Simulation summary

compound; symmetry; system; method; remark; formation energy [eV]
monoclinic InGaAlSb2As; Pm; As_Sb⁰ (site 2 of 4), 24-atom host supercell, chemical potentials taken from the elemental phases; LAK; doubtful: it includes the strain energy of another functional's geometry; -0.65
rock-salt lead sulphide; -; S_Pb⁰, supercell size: 32 atoms, chemical potential limit: S-rich; r²SCAN+rVV10; -; 1.60
Li4CaMgSi2; R3m; neutral Mg vacancy, 32-atom cell, from the pure elements; PBE+D3(BJ); doubtful: it includes the strain energy of another functional's geometry; 0.44
trigonal SnGe2; P3m1; H_i⁰, supercell size: 24 atoms, chemical potential limit: Ge-rich; GGA-PBE; doubtful: it includes the strain energy of another functional's geometry; 1.41